DFT results

amorphous In-Ga-Zn oxide (In:Ga:Zn = 4:1:1), O atom (bonded to 2 In and 1 Ga; 3.51 Å from the defect) at an O vacancy (charge 0; the missing O was bonded to 2 In and 1 Ga; nearest metals In at 1.6 Å, In at 1.8 Å, Ga at 2.8 Å, In at 3.2 Å and In at 3.9 Å) by r²SCAN (remark: not checked against measurements; a learned potential made the glass; includes a lasting rearrangement of the glass; with the core hole its sign may differ) -> initial-state O 1s binding-energy shift (relative to its element's mean in the defect-free film) -0.46 eV, initial-state O 1s binding-energy shift (relative to the same atom without the defect) -0.13 eV
In-Ga-Zn oxide (amorphous, 4:2:3 metal atomic ratio), O atom (bonded to 1 Ga and 3 Zn; 2.64 Å from the defect) at an O vacancy holding one H (charge -1; as H on metal; the missing O was bonded to 1 In, 1 Ga and 2 Zn; nearest metals Zn at 1.6 Å, In at 2.0 Å, In at 2.2 Å, Zn at 2.3 Å and Ga at 3.0 Å) by r²SCAN (remark: not checked against measurements; a learned potential made the glass; it may ionize in a larger cell; metals trap two of the electrons, and in HSE06 such forms are almost never as stable as charge +1; without the cell's charged background, about 0.2 eV higher per unit of positive charge; with the core hole its sign may differ) -> initial-state O 1s binding-energy shift (relative to its element's mean in the defect-free film) 0.36 eV, initial-state O 1s binding-energy shift (relative to the same atom without the defect) -0.12 eV
amorphous In-Ga-Zn oxide (In:Ga:Zn = 2:1:1), O atom (bonded to 2 In and 1 Ga; 3.14 Å from the defect) at interstitial H (charge -1; as a hydroxyl; nearest metals Ga at 2.4 Å, In at 2.5 Å, In at 2.6 Å, Zn at 2.7 Å and In at 3.0 Å) by r²SCAN (remark: not checked against measurements; a learned potential made the glass; it may ionize in a larger cell; metals trap two of the electrons, and in HSE06 such forms are almost never as stable as charge +1; without the cell's charged background, about 0.2 eV higher per unit of positive charge; with the core hole its sign may differ) -> initial-state O 1s binding-energy shift (relative to its element's mean in the defect-free film) -0.13 eV, initial-state O 1s binding-energy shift (relative to the same atom without the defect) -0.02 eV
amorphous In-Zn-O with In:Zn = 2:1, O atom (bonded to 2 In and 1 Zn; 3.09 Å from the defect) at an O vacancy holding one H (charge -1; as H on metal; the missing O was bonded to 3 In; nearest metals In at 2.0 Å, In at 2.0 Å, In at 2.2 Å, In at 3.3 Å and In at 3.8 Å) by r²SCAN (remark: not checked against measurements; a learned potential made the glass; the structure isn't a minimum in HSE06; it may ionize in a larger cell; metals trap two of the electrons, and in HSE06 such forms are almost never as stable as charge +1; includes a lasting rearrangement of the glass; without the cell's charged background, about 0.2 eV higher per unit of positive charge; with the core hole its sign may differ) -> initial-state O 1s binding-energy shift (relative to its element's mean in the defect-free film) 0.22 eV, initial-state O 1s binding-energy shift (relative to the same atom without the defect) 0.11 eV
In-Ga-Zn oxide (amorphous, 1:3:6 metal atomic ratio), O atom (bonded to 1 In, 1 Ga and 1 Zn; 3.93 Å from the defect) at interstitial H (charge -1; as a hydroxyl; nearest metals Zn at 2.4 Å, Zn at 2.4 Å, Zn at 2.6 Å, Ga at 2.7 Å and Ga at 2.8 Å) by r²SCAN (remark: not checked against measurements; a learned potential made the glass; metals trap two of the electrons, and in HSE06 such forms are almost never as stable as charge +1; includes a lasting rearrangement of the glass; without the cell's charged background, about 0.2 eV higher per unit of positive charge; with the core hole its sign may differ) -> initial-state O 1s binding-energy shift (relative to its element's mean in the defect-free film) -0.42 eV, initial-state O 1s binding-energy shift (relative to the same atom without the defect) -0.08 eV
amorphous In-Zn-O with In:Zn = 1:3, O atom (bonded to 1 In and 3 Zn; 3.80 Å from the defect) at an O vacancy holding two H (charge +2; as one H on metal and a hydroxyl; the missing O was bonded to 1 In and 3 Zn; nearest metals Zn at 2.0 Å, Zn at 2.3 Å, Zn at 2.4 Å, In at 2.4 Å and Zn at 3.2 Å) by r²SCAN (remark: not checked against measurements; a learned potential made the glass; without the cell's charged background, about 0.2 eV higher per unit of positive charge; with the core hole its sign may differ) -> initial-state O 1s binding-energy shift (relative to its element's mean in the defect-free film) -0.09 eV, initial-state O 1s binding-energy shift (relative to the same atom without the defect) 0.00 eV
amorphous Ga2O3, O atom (bonded to 3 Ga; 3.96 Å from the defect) at an O vacancy holding two H (charge +2; as one H on metal and a hydroxyl; the missing O was bonded to 4 Ga; nearest metals Ga at 1.8 Å, Ga at 2.1 Å, Ga at 2.2 Å, Ga at 2.4 Å and Ga at 3.3 Å) by r²SCAN (remark: not checked against measurements; a learned potential made the glass; without the cell's charged background, about 0.2 eV higher per unit of positive charge; with the core hole its sign may differ) -> initial-state O 1s binding-energy shift (relative to its element's mean in the defect-free film) 0.07 eV, initial-state O 1s binding-energy shift (relative to the same atom without the defect) -0.02 eV
InGaZnO4 (amorphous, low density, 4.75 g/cm³), O atom (bonded to 1 In, 1 Ga and 1 Zn; 3.71 Å from the defect) at an O vacancy (charge +2; the missing O was bonded to 2 In and 1 Ga; nearest metals Ga at 1.7 Å, In at 2.5 Å, In at 2.7 Å, Zn at 3.1 Å and In at 3.4 Å) by r²SCAN (remark: not checked against measurements; a learned potential made the glass; without the cell's charged background, about 0.2 eV higher per unit of positive charge; with the core hole its sign may differ) -> initial-state O 1s binding-energy shift (relative to its element's mean in the defect-free film) 0.12 eV, initial-state O 1s binding-energy shift (relative to the same atom without the defect) -0.14 eV
In-Ga-Zn oxide (amorphous, 1:3:2 metal atomic ratio), O atom (bonded to 1 In and 2 Ga; to 2 Ga without the defect; 2.57 Å from the defect) at an O vacancy holding one H (charge -1; as H on metal; the missing O was bonded to 2 In and 1 Ga; nearest metals In at 1.4 Å, In at 1.8 Å, Ga at 2.3 Å, Zn at 3.4 Å and Zn at 3.4 Å) by r²SCAN (remark: not checked against measurements; a learned potential made the glass; metals trap two of the electrons, and in HSE06 such forms are almost never as stable as charge +1; without the cell's charged background, about 0.2 eV higher per unit of positive charge; with the core hole its sign may differ) -> initial-state O 1s binding-energy shift (relative to its element's mean in the defect-free film) -0.15 eV, initial-state O 1s binding-energy shift (relative to the same atom without the defect) 0.21 eV
amorphous In-Ga-O with In:Ga = 3:1, O atom (bonded to 3 In; 3.01 Å from the defect) at interstitial H (charge +1; as a hydroxyl; nearest metals In at 2.5 Å, In at 2.6 Å, In at 2.8 Å, In at 2.9 Å and In at 2.9 Å) by r²SCAN (remark: not checked against measurements; a learned potential made the glass; without the cell's charged background, about 0.2 eV higher per unit of positive charge; with the core hole its sign may differ) -> initial-state O 1s binding-energy shift (relative to its element's mean in the defect-free film) -0.22 eV, initial-state O 1s binding-energy shift (relative to the same atom without the defect) 0.31 eV
amorphous In-Ga-Zn oxide (In:Ga:Zn = 5:1:6), O atom (bonded to 1 In and 3 Zn; 3.47 Å from the defect) at interstitial H (charge -1; as H on metal; nearest metals Zn at 1.7 Å, Zn at 1.8 Å, Zn at 2.7 Å, Zn at 3.1 Å and Zn at 3.2 Å) by r²SCAN (remark: not checked against measurements; a learned potential made the glass; usually not the lowest form at this charge; without the cell's charged background, about 0.2 eV higher per unit of positive charge; with the core hole its sign may differ) -> initial-state O 1s binding-energy shift (relative to its element's mean in the defect-free film) 0.11 eV, initial-state O 1s binding-energy shift (relative to the same atom without the defect) 0.08 eV
amorphous In-Ga-O with In:Ga = 1:2, O atom (bonded to 2 In and 2 Ga; 3.77 Å from the defect) at an O vacancy holding one H (charge +1; as H on metal; the missing O was bonded to 4 In; nearest metals In at 2.1 Å, In at 2.2 Å, In at 2.3 Å, Ga at 3.3 Å and In at 3.6 Å) by r²SCAN (remark: not checked against measurements; a learned potential made the glass; without the cell's charged background, about 0.2 eV higher per unit of positive charge; with the core hole its sign may differ) -> initial-state O 1s binding-energy shift (relative to its element's mean in the defect-free film) 0.70 eV, initial-state O 1s binding-energy shift (relative to the same atom without the defect) 0.05 eV
amorphous In-Ga oxide (In:Ga = 1:5), O atom (bonded to 1 In and 2 Ga; 3.28 Å from the defect) at an O vacancy (charge 0; the missing O was bonded to 3 Ga; nearest metals Ga at 1.4 Å, Ga at 1.5 Å, Ga at 2.3 Å, Ga at 2.7 Å and Ga at 3.4 Å) by r²SCAN (remark: not checked against measurements; a learned potential made the glass; includes a lasting rearrangement of the glass; with the core hole its sign may differ) -> initial-state O 1s binding-energy shift (relative to its element's mean in the defect-free film) 0.33 eV, initial-state O 1s binding-energy shift (relative to the same atom without the defect) -0.24 eV
amorphous Ga-Zn oxide (Ga:Zn = 1:2), O atom (neighbours Ga at 1.86 Å (which has 4 O), Zn at 2.01 Å (4 O), Zn at 2.01 Å (4 O), Zn at 2.18 Å (4 O); 2.73 Å from the defect) at an O vacancy (charge +2; the missing O was bonded to 4 Zn; nearest metals Zn at 2.1 Å, Zn at 2.4 Å, Zn at 2.5 Å, Zn at 2.9 Å and Ga at 3.0 Å) by r²SCAN (remark: not checked against measurements; a learned potential made the glass; includes a lasting rearrangement of the glass; without the cell's charged background, about 0.2 eV higher per unit of positive charge; with the core hole its sign may differ) -> initial-state O 1s binding-energy shift (relative to its element's mean in the defect-free film) 0.29 eV, initial-state O 1s binding-energy shift (relative to the same atom without the defect) 0.39 eV
amorphous In-Ga-O with In:Ga = 2:1, O atom (bonded to 2 In and 2 Ga; 3.63 Å from the defect) at an O vacancy holding two H (charge +2; as one H on metal and a hydroxyl; the missing O was bonded to 3 In and 1 Ga; nearest metals In at 2.1 Å, Ga at 2.1 Å, In at 2.4 Å, In at 2.6 Å and In at 3.3 Å) by r²SCAN (remark: not checked against measurements; a learned potential made the glass; without the cell's charged background, about 0.2 eV higher per unit of positive charge; with the core hole its sign may differ) -> initial-state O 1s binding-energy shift (relative to its element's mean in the defect-free film) 0.95 eV, initial-state O 1s binding-energy shift (relative to the same atom without the defect) 0.07 eV
In-Ga-Zn oxide (amorphous, 3:1:1 metal atomic ratio), O atom (bonded to 2 In, 1 Ga and 1 Zn; 3.39 Å from the defect) at interstitial H (charge -1; as H on metal; nearest metals Ga at 1.6 Å, Ga at 2.1 Å, Ga at 3.1 Å, In at 3.2 Å and In at 3.2 Å) by r²SCAN (remark: not checked against measurements; a learned potential made the glass; usually not the lowest form at this charge; without the cell's charged background, about 0.2 eV higher per unit of positive charge; with the core hole its sign may differ) -> initial-state O 1s binding-energy shift (relative to its element's mean in the defect-free film) 0.27 eV, initial-state O 1s binding-energy shift (relative to the same atom without the defect) -0.13 eV
In-Ga-Zn oxide (amorphous, 5:1:3 metal atomic ratio), O atom (bonded to 2 In and 1 Zn; to 2 In, 1 Ga and 1 Zn without the defect; 1.75 Å from the defect) at an O vacancy (charge 0; the missing O was bonded to 3 In and 1 Zn; nearest metals In at 1.7 Å, In at 1.9 Å, Zn at 2.2 Å, In at 2.7 Å and In at 3.5 Å) by r²SCAN (remark: not checked against measurements; a learned potential made the glass; with the core hole its sign may differ) -> initial-state O 1s binding-energy shift (relative to its element's mean in the defect-free film) 0.09 eV, initial-state O 1s binding-energy shift (relative to the same atom without the defect) 0.12 eV
In-Ga-Zn oxide (amorphous, 1:2:1 metal atomic ratio), O atom (bonded to 3 Ga; 2.94 Å from the defect) at an O vacancy holding one H (charge -1; as H on metal; the missing O was bonded to 3 Ga; nearest metals Ga at 1.4 Å, Zn at 2.0 Å, Ga at 2.3 Å, Zn at 3.0 Å and Ga at 3.2 Å) by r²SCAN (remark: not checked against measurements; a learned potential made the glass; metals trap two of the electrons, and in HSE06 such forms are almost never as stable as charge +1; without the cell's charged background, about 0.2 eV higher per unit of positive charge; with the core hole its sign may differ) -> initial-state O 1s binding-energy shift (relative to its element's mean in the defect-free film) 0.28 eV, initial-state O 1s binding-energy shift (relative to the same atom without the defect) 0.31 eV
amorphous In-Ga-Zn oxide (In:Ga:Zn = 2:2:1), O atom (bonded to 3 In and 1 Ga; 3.96 Å from the defect) at interstitial H (charge -1; as a hydroxyl; nearest metals Zn at 2.5 Å, In at 2.6 Å, In at 2.6 Å, Zn at 2.9 Å and Ga at 3.0 Å) by r²SCAN (remark: not checked against measurements; a learned potential made the glass; metals trap two of the electrons, and in HSE06 such forms are almost never as stable as charge +1; includes a lasting rearrangement of the glass; without the cell's charged background, about 0.2 eV higher per unit of positive charge; with the core hole its sign may differ) -> initial-state O 1s binding-energy shift (relative to its element's mean in the defect-free film) 0.10 eV, initial-state O 1s binding-energy shift (relative to the same atom without the defect) -0.05 eV
In-Ga-Zn oxide (amorphous, 2:1:2 metal atomic ratio), O atom (neighbours Ga at 1.82 Å (which has 4 O), Ga at 1.85 Å (5 O), Zn at 2.10 Å (5 O); 3.34 Å from the defect) at an O vacancy holding one H (charge +1; as H on metal; the missing O was bonded to 2 In and 2 Zn; nearest metals In at 2.1 Å, In at 2.3 Å, Zn at 2.5 Å, Zn at 3.1 Å and In at 3.7 Å) by r²SCAN (remark: not checked against measurements; a learned potential made the glass; without the cell's charged background, about 0.2 eV higher per unit of positive charge; with the core hole its sign may differ) -> initial-state O 1s binding-energy shift (relative to its element's mean in the defect-free film) -0.51 eV, initial-state O 1s binding-energy shift (relative to the same atom without the defect) -0.53 eV
amorphous In2O3, O atom (bonded to 4 In; 2.60 Å from the defect) at interstitial H (charge -1; as H on metal; nearest metals In at 1.8 Å, In at 1.9 Å, In at 3.2 Å, In at 3.3 Å and In at 3.4 Å) by r²SCAN (remark: not checked against measurements; a learned potential made the glass; usually not the lowest form at this charge; includes a lasting rearrangement of the glass; without the cell's charged background, about 0.2 eV higher per unit of positive charge; with the core hole its sign may differ) -> initial-state O 1s binding-energy shift (relative to its element's mean in the defect-free film) 0.27 eV, initial-state O 1s binding-energy shift (relative to the same atom without the defect) 0.03 eV
amorphous In-Zn oxide (In:Zn = 1:2), O atom (bonded to 2 In and 1 Zn; 3.82 Å from the defect) at interstitial H (charge -1; as H on metal; nearest metals In at 1.9 Å, In at 1.9 Å, In at 3.1 Å, Zn at 3.1 Å and Zn at 3.2 Å) by r²SCAN (remark: not checked against measurements; a learned potential made the glass; usually not the lowest form at this charge; without the cell's charged background, about 0.2 eV higher per unit of positive charge; with the core hole its sign may differ) -> initial-state O 1s binding-energy shift (relative to its element's mean in the defect-free film) -0.63 eV, initial-state O 1s binding-energy shift (relative to the same atom without the defect) -0.01 eV
amorphous In-Ga-Zn oxide (In:Ga:Zn = 1:1:4), O atom (bonded to 1 In and 3 Zn; 3.22 Å from the defect) at interstitial H (charge +1; as a hydroxyl; nearest metals Ga at 2.5 Å, Zn at 2.5 Å, Zn at 2.5 Å, Zn at 2.6 Å and Zn at 2.9 Å) by r²SCAN (remark: not checked against measurements; a learned potential made the glass; without the cell's charged background, about 0.2 eV higher per unit of positive charge; with the core hole its sign may differ) -> initial-state O 1s binding-energy shift (relative to its element's mean in the defect-free film) 0.26 eV, initial-state O 1s binding-energy shift (relative to the same atom without the defect) 0.07 eV
amorphous Ga-Zn oxide (Ga:Zn = 5:1), O atom (bonded to 3 Ga; 3.20 Å from the defect) at interstitial H (charge -1; as a hydroxyl; nearest metals Ga at 2.3 Å, Zn at 2.8 Å, Ga at 3.0 Å, Ga at 3.1 Å and Ga at 3.1 Å) by r²SCAN (remark: not checked against measurements; a learned potential made the glass; metals trap two of the electrons, and in HSE06 such forms are almost never as stable as charge +1; without the cell's charged background, about 0.2 eV higher per unit of positive charge; with the core hole its sign may differ) -> initial-state O 1s binding-energy shift (relative to its element's mean in the defect-free film) 0.38 eV, initial-state O 1s binding-energy shift (relative to the same atom without the defect) 0.05 eV
amorphous In-Ga-O with In:Ga = 1:1, O atom (bonded to 2 In and 1 Ga; 1.55 Å from the defect) at interstitial H (charge -1; as a hydroxyl; nearest metals Ga at 2.4 Å, Ga at 2.4 Å, Ga at 2.6 Å, In at 2.9 Å and In at 3.1 Å) by r²SCAN (remark: not checked against measurements; a learned potential made the glass; it may ionize in a larger cell; metals trap two of the electrons, and in HSE06 such forms are almost never as stable as charge +1; includes a lasting rearrangement of the glass; without the cell's charged background, about 0.2 eV higher per unit of positive charge; with the core hole its sign may differ) -> initial-state O 1s binding-energy shift (relative to its element's mean in the defect-free film) 0.31 eV, initial-state O 1s binding-energy shift (relative to the same atom without the defect) 0.46 eV
amorphous In-Zn-O with In:Zn = 5:1, O atom (bonded to 4 In; 4.00 Å from the defect) at an O vacancy (charge 0; the missing O was bonded to 3 In; nearest metals In at 1.9 Å, In at 2.5 Å, In at 2.5 Å, In at 3.1 Å and In at 3.3 Å) by r²SCAN (remark: not checked against measurements; a learned potential made the glass; it may ionize in a larger cell; with the core hole its sign may differ) -> initial-state O 1s binding-energy shift (relative to its element's mean in the defect-free film) 0.70 eV, initial-state O 1s binding-energy shift (relative to the same atom without the defect) 0.06 eV
In-Ga-Zn oxide (amorphous, 3:1:2 metal atomic ratio), O atom (bonded to 2 In and 2 Zn; 3.94 Å from the defect) at interstitial H (charge -1; as H on metal; nearest metals Ga at 1.6 Å, Zn at 2.1 Å, In at 3.1 Å, Zn at 3.2 Å and In at 3.3 Å) by r²SCAN (remark: not checked against measurements; a learned potential made the glass; usually not the lowest form at this charge; includes a lasting rearrangement of the glass; without the cell's charged background, about 0.2 eV higher per unit of positive charge; with the core hole its sign may differ) -> initial-state O 1s binding-energy shift (relative to its element's mean in the defect-free film) -0.25 eV, initial-state O 1s binding-energy shift (relative to the same atom without the defect) -0.11 eV
In-Ga-Zn oxide (amorphous, 1:1:2 metal atomic ratio), O atom (bonded to 1 In and 2 Ga; 2.79 Å from the defect) at an O vacancy (charge 0; the missing O was bonded to 2 Ga and 1 Zn; nearest metals Ga at 1.5 Å, Ga at 1.8 Å, Ga at 3.2 Å, Zn at 3.3 Å and Zn at 3.4 Å) by r²SCAN (remark: not checked against measurements; a learned potential made the glass; includes a lasting rearrangement of the glass; with the core hole its sign may differ) -> initial-state O 1s binding-energy shift (relative to its element's mean in the defect-free film) -0.06 eV, initial-state O 1s binding-energy shift (relative to the same atom without the defect) 0.23 eV
amorphous Ga-Zn oxide (Ga:Zn = 2:1), O atom (bonded to 3 Ga; 3.16 Å from the defect) at an O vacancy holding two H (charge +2; as one H on metal and a hydroxyl; the missing O was bonded to 3 Ga; nearest metals Ga at 1.6 Å, Ga at 2.0 Å, Ga at 2.7 Å, Ga at 3.4 Å and Ga at 3.4 Å) by r²SCAN (remark: not checked against measurements; a learned potential made the glass; includes a lasting rearrangement of the glass; without the cell's charged background, about 0.2 eV higher per unit of positive charge; with the core hole its sign may differ) -> initial-state O 1s binding-energy shift (relative to its element's mean in the defect-free film) 0.75 eV, initial-state O 1s binding-energy shift (relative to the same atom without the defect) -0.20 eV
amorphous In-Zn oxide (In:Zn = 1:5), O atom (bonded to 2 In and 2 Zn; 3.66 Å from the defect) at interstitial H (charge -1; as a hydroxyl; nearest metals Zn at 2.4 Å, Zn at 2.5 Å, In at 2.6 Å, Zn at 2.7 Å and In at 2.9 Å) by r²SCAN (remark: not checked against measurements; a learned potential made the glass; it may ionize in a larger cell; metals trap two of the electrons, and in HSE06 such forms are almost never as stable as charge +1; without the cell's charged background, about 0.2 eV higher per unit of positive charge; with the core hole its sign may differ) -> initial-state O 1s binding-energy shift (relative to its element's mean in the defect-free film) 0.31 eV, initial-state O 1s binding-energy shift (relative to the same atom without the defect) -0.01 eV